1. Sc3GaO6 in R-3, #148: PW91 (remark: doubtful: it includes the strain energy of another functional's geometry) mixing energy relative to Sc2O3 and Ga2O3 in the R-3 structure 18.14 meV/atom
2. ScGaO3 in R-3, #148: LDA (remark: doubtful: it includes the strain energy of another functional's geometry) mixing energy relative to Sc2O3 and Ga2O3 in the R-3 structure 29.51 meV/atom